According to PBEsol, Ta2AlC [No. 166] has a N(E) within ~0.2 eV of E_F of 0.653 states/eV per atom, an avg. Fermi velocity v_F of 4.074 10⁵ m/s, an intraband plasma frequency ω_p (isotropic average) of 5.147 eV, a basal-plane Drude plasma energy ħω_p of 5.206 eV, a c-axis Drude plasma frequency of 5.027 eV and a direction-averaged ρλ of 9.092 10⁻¹⁶ Ω m². According to PBEsol, Heusler NbNi2Ga [No. 225] has a N(E) within ~0.2 eV of E_F of 0.608 states/eV per atom, an avg. Fermi velocity v_F of 3.217 10⁵ m/s, an intraband plasma frequency ω_p (isotropic average) of 3.783 eV and a direction-averaged ρλ of 12.78 10⁻¹⁶ Ω m². According to AM05, CaPd3B [P4mm] has a N(E) within ~0.2 eV of E_F of 0.387 states/eV per atom. According to LDA, NaAgAsCl6 [No. 5] (remark: doubtful: the average over energy may be far from the value at the Fermi level itself, and can even change the other way) has a N(E) within ~0.2 eV of E_F of 0.550 states/eV per atom. According to LDA, L10 ZnPt [No. 123] has a N(E) within ~0.2 eV of E_F of 0.215 states/eV per atom and an avg. Fermi velocity v_F of 11.18 10⁵ m/s. At the optB86b-vdW level, CuGaAl [No. 129] shows a N(E) within ~0.2 eV of E_F of 0.294 states/eV per atom. At the PBEsol level, BaSrPd2Zn2 [No. 164] (remark: doubtful) shows a N(E) within ~0.2 eV of E_F of 0.473 states/eV per atom. According to HSE06, HgZnGe2Bi4 [No. 82] has a N(E) within ~0.2 eV of E_F of 0.056 states/eV per atom. According to LDA, SnZr3CGe3 [No. 156] has a N(E) within ~0.2 eV of E_F of 0.530 states/eV per atom. At the SCAN+rVV10 level, Mg2YN [No. 166] shows a N(E) within ~0.2 eV of E_F of 0.436 states/eV per atom and an avg. Fermi velocity v_F of 3.117 10⁵ m/s. At the optB88-vdW level, SrCaN4 [No. 5] (-1% uniaxial strain parallel to [010]) shows a N(E) within ~0.2 eV of E_F of 0.449 states/eV per atom. According to HISS, La3Sb2S [No. 164] has a N(E) within ~0.2 eV of E_F of 0.297 states/eV per atom.